Calculated properties

1. NbFe<sub>2</sub> [No. 227]: r2SCAN meta-GGA mean atomic volume 14 Å^3/atom
2. 2H-YCuO<sub>2</sub>: HSE06 hybrid DFT (remark: without LO-TO splitting) maximum zone-center phonon frequency (no LO-TO splitting) 728 cm-1
3. NOClF4 [I4cm]: r²SCAN+D4 magnetization M 0.0 μB per atom
4. AgHg<sub>2</sub>AsO<sub>4</sub> [No. 55]: r2SCAN meta-GGA theoretical density 8.09 g/cm3, energy above the convex hull of competing phases -30 meV atom⁻¹, cohesive energy 3.08 eV atom⁻¹
5. CsInO2 [Pna21]: r2SCAN meta-GGA magnetization M 0.0 μB per atom
6. Ti<sub>2</sub>CdC MAX phase: r²SCAN+rVV10 theoretical density 6.19 g/cm3, energy above the convex hull of competing phases 15 meV atom⁻¹, cohesive energy 5.36 eV atom⁻¹, electronic density of states at the Fermi level N(E<sub>F</sub>) 0.45 per eV per atom
7. MgIn<sub>2</sub>Se<sub>4</sub> [No. 74]: r2SCAN meta-GGA ion-clamped dielectric constant 8.08
8. Li<sub>2</sub>CdSiO<sub>4</sub> [No. 121]: r2SCAN meta-GGA ion-clamped dielectric constant 3.12, frequency of the lowest Γ-point optical mode 123 cm-1, highest Γ-point phonon frequency including LO–TO splitting 984 cm-1, average frequency of the IR-active modes 205 cm-1